{"formula": "Ba6IrPt2", "sg": "R-3", "case": "Ca substituting for Ba, 1 out of 24", "xc": "GGA-PBEsol", "density of states within about 0.4 eV of the Fermi level [states/eV per atom]": 0.648}
{"formula": "Sc9ZrIn2", "sg": "P4/mmm", "case": "Y substituting for Sc (site 1 of 4), 1 out of 18", "xc": "PBEsol+SOC", "density of states within about 0.4 eV of the Fermi level [states/eV per atom]": 1.366}
{"formula": "Ta3Re3S11Cl", "sg": "P1", "case": "intermediate pair", "xc": "r2SCAN+D3(BJ)", "density of states within about 0.4 eV of the Fermi level [states/eV per atom]": 0.239}
{"formula": "BaCaGa", "sg": "P4/nmm", "case": "neutral O in an interstitial position, 24-site supercell", "xc": "BEEF-vdW", "density of states within about 0.4 eV of the Fermi level [states/eV per atom]": 1.181}